Calculated properties

[RPBE on rescaled rev-vdW-DF2 geometries] Al-substituted Rh(110) (one host atom replaced in the top layer) (remark: the same calculation in rev-vdW-DF2 missed its lab check on pure metals): Al_Rh defect formation energy with chemical potentials from solid Al and solid Rh = -2.12 eV
[r2SCAN+rVV10 on rescaled rev-vdW-DF2 geometries] Cl_Mo in MoSi2(10-11) (hexagonal, Si termination, site depth 4.6 Å), Cl relaxes off the site (remark: the same calculation in rev-vdW-DF2 missed its lab check on pure metals; a host atom moved far off its site): substitution energy ΔE_sub (Cl source: HCl gas minus 0.5 H2, Mo sink: solid Mo) = 5.78 eV
[BEEF-vdW on rescaled rev-vdW-DF2 geometries] F-substituted Pt(111) (one host atom replaced in the top layer), F relaxes off the site (remark: the same calculation in rev-vdW-DF2 missed its lab check on pure metals): substitution energy ΔE_sub (F source: HF gas minus 0.5 H2, Pt sink: solid Pt) = 1.38 eV, segregation energy E_seg with respect to the same type of site at a depth of 4.6 Å (negative if this site is favoured) = -1.52 eV
[BEEF-vdW on rescaled rev-vdW-DF2 geometries] Si-terminated PtSi(011) slab with one W atom substituted for Si in its uppermost atomic plane, axes b < a < c, W relaxes off the site (remark: the same calculation in rev-vdW-DF2 missed its lab check on pure metals): W_Si defect formation energy with chemical potentials from solid W and solid Si = 3.11 eV, segregation energy E_seg with respect to the same type of site at a depth of 5.1 Å (negative if this site is favoured) = -0.42 eV
[r²SCAN] Na_Ta in a-Ru37Ta37N26, mean over sites (remark: not checked against measurements; a learned potential made the glass; only 2 sites gave a value): substitutional formation energy referenced to bulk Na and bulk Ta = 2.13 eV
[PBEsol on r2SCAN geometries] Mo on Ta's site in amorphous TaB2, mean over sites (remark: not checked against measurements; a learned potential made the glass): substitutional formation energy referenced to bulk Mo and bulk Ta = 0.70 eV
[BEEF-vdW on rescaled rev-vdW-DF2 geometries] N in place of one Ru atom 2.1 Å below the Al/Ru-terminated RuAl(110) surface, N relaxes off the site (remark: the same calculation in rev-vdW-DF2 missed its lab check on pure metals): substitution energy of N for Ru (N referenced to gas-phase NH3 minus 3/2 H2, Ru to solid Ru) = 2.58 eV, segregation energy E_seg with respect to the same type of site at a depth of 4.2 Å (negative if this site is favoured) = -0.47 eV
[BEEF-vdW on rescaled rev-vdW-DF2 geometries] Sn in place of one Ti atom 1.8 Å below the Si-terminated C54-TiSi2(111) surface, axes a < b < c, Sn relaxes off the site (remark: the same calculation in rev-vdW-DF2 missed its lab check on pure metals; the clean surface is partly reconstructed; metastable, as the impurity lies lower away from the site): substitutional defect formation energy with chemical potentials from solid α-Sn and solid Ti = 3.43 eV, segregation energy E_seg with respect to the same type of site at a depth of 4.7 Å (negative if this site is favoured) = -1.31 eV
[RPBE on rescaled rev-vdW-DF2 geometries] N in place of one Ni atom 0.5 Å below the Ni/Si-terminated NiSi(111) surface, axes b < a < c, N relaxes off the site (remark: the same calculation in rev-vdW-DF2 missed its lab check on pure metals): reaction energy for substituting N for Ni, consuming NH3(g) and releasing 3/2 H2(g) and ferromagnetic Ni(s) = 1.10 eV, segregation energy E_seg with respect to the same type of site at a depth of 4.0 Å (negative if this site is favoured) = -1.75 eV
[rev-vdW-DF2] substitutional B at the Al site 2.5 Å below the Al/Sc-terminated Al3Sc(111) surface (remark: this method missed its lab check on pure metals): substitution energy of B for Al (B referenced to gas-phase BH3 minus 3/2 H2, Al to solid Al) = 0.85 eV, segregation energy E_seg with respect to the same type of site at a depth of 4.9 Å (negative if this site is favoured) = -0.12 eV
[BEEF-vdW on rescaled rev-vdW-DF2 geometries] substitutional N at the Rh site 2.3 Å below the Al/Rh-terminated RhAl(110) surface, N relaxes off the site (remark: the same calculation in rev-vdW-DF2 missed its lab check on pure metals; metastable, as the impurity lies lower away from the site): substitution energy of N for Rh (N referenced to gas-phase NH3 minus 3/2 H2, Rh to solid Rh) = 3.79 eV, segregation energy E_seg with respect to the same type of site at a depth of 4.3 Å (negative if this site is favoured) = -0.44 eV
[BEEF-vdW on rescaled rev-vdW-DF2 geometries] Cu_Ta in Al3Ta(110) (Al-terminated, site depth 1.3 Å), Cu relaxes off the site (remark: the same calculation in rev-vdW-DF2 missed its lab check on pure metals): Cu_Ta defect formation energy with chemical potentials from solid Cu and solid Ta = 1.41 eV, segregation energy E_seg with respect to the same type of site at a depth of 4.0 Å (negative if this site is favoured) = -0.11 eV
[BEEF-vdW on rescaled rev-vdW-DF2 geometries] Mg_Ta in TaSi2(10-12) (Si-terminated, site depth 3.3 Å) (remark: the same calculation in rev-vdW-DF2 missed its lab check on pure metals): Mg_Ta defect formation energy with chemical potentials from solid Mg and solid Ta = 2.54 eV, segregation energy E_seg with respect to the same type of site at a depth of 4.2 Å (negative if this site is favoured) = -0.38 eV
[r2SCAN+rVV10 on rescaled rev-vdW-DF2 geometries] Cl_Mo in Mo(111) (site depth 2.5 Å) (remark: the same calculation in rev-vdW-DF2 missed its lab check on pure metals): substitution energy ΔE_sub (Cl source: HCl gas minus 0.5 H2, Mo sink: solid Mo) = 4.43 eV, segregation energy E_seg with respect to the same type of site at a depth of 5.2 Å (negative if this site is favoured) = 0.05 eV
[rev-vdW-DF2] Ge substituting for one Ir atom 0.7 Å beneath the stepped Ir(211) surface (remark: this method missed its lab check on pure metals): Ge_Ir defect formation energy with chemical potentials from solid Ge and solid Ir = -1.01 eV, segregation energy E_seg with respect to the same type of site at a depth of 4.6 Å (negative if this site is favoured) = -1.63 eV
[RPBE on rescaled rev-vdW-DF2 geometries] I_Zr in ZrSi2(021) (Si-terminated, site depth 4.6 Å), axes c < a < b, I relaxes off the site (remark: the same calculation in rev-vdW-DF2 missed its lab check on pure metals; a host atom moved far off its site): substitution energy ΔE_sub (I source: HI gas minus 0.5 H2, Zr sink: solid Zr) = 6.03 eV
[RPBE on rescaled rev-vdW-DF2 geometries] Si_W in W(100) (site depth 3.1 Å) (remark: the same calculation in rev-vdW-DF2 missed its lab check on pure metals): Si_W defect formation energy with chemical potentials from solid Si and solid W = 0.41 eV, segregation energy E_seg with respect to the same type of site at a depth of 4.6 Å (negative if this site is favoured) = -0.48 eV
[rev-vdW-DF2] single Ti_Si defect 3.2 Å beneath the Si-terminated Mo3Si(110) surface (remark: this method missed its lab check on pure metals): Ti_Si defect formation energy with chemical potentials from solid Ti and solid Si = 0.99 eV
[RPBE on rescaled rev-vdW-DF2 geometries] substitutional Sb at the Al site 5.5 Å below the Al-terminated γ-TiAl(110) surface, indices of the four-atom cell (remark: the same calculation in rev-vdW-DF2 missed its lab check on pure metals): substitution energy of Sb for Al (Sb referenced to gas-phase SbH3 minus 3/2 H2, Al to solid Al) = -0.62 eV
[BEEF-vdW on rescaled rev-vdW-DF2 geometries] O_Ni in NiAl(100) (Al-terminated, site depth 1.4 Å), O relaxes off the site (remark: the same calculation in rev-vdW-DF2 missed its lab check on pure metals; the clean slab may be magnetic): E_f(O_Ni) referenced to H2O(g) − H2(g) and to FM bulk Ni = -0.93 eV
[rev-vdW-DF2] Mo_Ru in Ru(10-10) (site depth 0.7 Å) (remark: this method missed its lab check on pure metals): Mo_Ru defect formation energy with chemical potentials from solid Mo and solid Ru = -0.47 eV, segregation energy E_seg with respect to the same type of site at a depth of 4.6 Å (negative if this site is favoured) = -0.20 eV
[BEEF-vdW on rescaled rev-vdW-DF2 geometries] I in place of one Si atom in the top plane of the Si-terminated MnP-type RhSi(011) surface, axes b < a < c, I relaxes off the site (remark: the same calculation in rev-vdW-DF2 missed its lab check on pure metals): substitution energy ΔE_sub (I source: HI gas minus 0.5 H2, Si sink: solid Si) = -0.26 eV
[r2SCAN+rVV10 on rescaled rev-vdW-DF2 geometries] F_Cu in Cu(111) (site depth 4.1 Å) (remark: the same calculation in rev-vdW-DF2 missed its lab check on pure metals): substitution energy ΔE_sub (F source: HF gas minus 0.5 H2, Cu sink: solid Cu) = 1.84 eV
[BEEF-vdW on rescaled rev-vdW-DF2 geometries] Cu in place of one Si atom in the top plane of the Si-terminated IrSi(011) surface, axes b < a < c (remark: the same calculation in rev-vdW-DF2 missed its lab check on pure metals): Cu_Si defect formation energy with chemical potentials from solid Cu and solid Si = 1.68 eV, segregation energy E_seg with respect to the same type of site at a depth of 4.5 Å (negative if this site is favoured) = -0.83 eV
[r2SCAN+rVV10 on rescaled rev-vdW-DF2 geometries] magnesium incorporated at one Si lattice site 0.5 Å beneath the Si-terminated (112) surface of WSi2 (tetragonal) (remark: the same calculation in rev-vdW-DF2 missed its lab check on pure metals): Mg_Si defect formation energy with chemical potentials from solid Mg and solid Si = -0.15 eV, segregation energy E_seg with respect to the same type of site at a depth of 4.4 Å (negative if this site is favoured) = -1.62 eV
[r2SCAN+rVV10 on rescaled rev-vdW-DF2 geometries] single Hf_Si defect 1.9 Å beneath the Si-terminated NbSi2(10-12) surface (remark: the same calculation in rev-vdW-DF2 missed its lab check on pure metals): Hf_Si defect formation energy with chemical potentials from solid Hf and solid Si = 1.55 eV, segregation energy E_seg with respect to the same type of site at a depth of 4.1 Å (negative if this site is favoured) = 0.07 eV
[BEEF-vdW on rescaled rev-vdW-DF2 geometries] substitutional In at the Si site 4.2 Å below the Ru/Si-terminated CsCl-type RuSi(110) surface (remark: the same calculation in rev-vdW-DF2 missed its lab check on pure metals): substitution energy of In for Si (In referenced to gas-phase InH3 minus 3/2 H2, Si to solid Si) = 0.26 eV
[rev-vdW-DF2] Al_Pd in Pd(111) (site depth 4.5 Å) (remark: this method missed its lab check on pure metals): Al_Pd defect formation energy with chemical potentials from solid Al and solid Pd = -2.85 eV
[r2SCAN+rVV10 on rescaled rev-vdW-DF2 geometries] Si-terminated CoSi2(111) slab with one Cl atom substituted for Si in its uppermost atomic plane (remark: the same calculation in rev-vdW-DF2 missed its lab check on pure metals; the thin clean slab is slightly more stable with its upper planes slid): substitution energy ΔE_sub (Cl source: HCl gas minus 0.5 H2, Si sink: solid Si) = 0.24 eV, segregation energy E_seg with respect to the same type of site at a depth of 6.1 Å (negative if this site is favoured) = -3.35 eV
[rev-vdW-DF2] Mg in place of one Al atom 4.4 Å below the Al/Ir-terminated IrAl(110) surface (remark: this method missed its lab check on pure metals): Mg_Al defect formation energy with chemical potentials from solid Mg and solid Al = 0.75 eV
[BEEF-vdW on rescaled rev-vdW-DF2 geometries] In substituting for one Cu atom at a depth of 3.5 Å in Al-terminated θ-CuAl2(001) (remark: the same calculation in rev-vdW-DF2 missed its lab check on pure metals): substitution energy of In for Cu (In referenced to gas-phase InH3 minus 3/2 H2, Cu to solid Cu) = 0.00 eV
[r2SCAN+rVV10 on rescaled rev-vdW-DF2 geometries] Sb in place of one Si atom 0.6 Å below the Co/Si-terminated CoSi(100) surface, Sb relaxes off the site (remark: the same calculation in rev-vdW-DF2 missed its lab check on pure metals; the slab may have a lower magnetic state; the clean slab may be magnetic): substitution energy of Sb for Si (Sb referenced to gas-phase SbH3 minus 3/2 H2, Si to solid Si) = -0.67 eV